At the HSE level, an ultrathin sheet of gallium monotelluride (ε_biax = +1.5% in plane) shows an E_vac − E_CBM of 3.52 eV.